Simulation summary

| crystal | symmetry | method | frequency of the lowest Γ-point optical mode (negative values denote imaginary frequencies) [1/cm] |
|---|---|---|---|
| TlCdRhCl6 | P312 | PET-MAD-S 1.6 (machine-learned potential) | 24.85 |